Simulation summary

Compound & System & Theory & Remark & Length of the O–Si bond [Å] & Distance from surface O to the bonded Si atom of the adsorbate [Å] \\
\hline
α-cristobalite SiO2(101) slab with single (Q3) silanols at a coverage of 4.9 nm⁻² & surface O atom (bonded to Si, and to Si of the adsorbate; level with the adsorbate-free surface's top heavy atom) beside the adsorbed product of the step O-H* + SiMe2(NMe2)2 → O-SiMe(NMe2)2* + CH4, coverage = 0.61/nm2 & r2SCAN+rVV10 & the product may have lower forms & 1.60 & 1.64 \\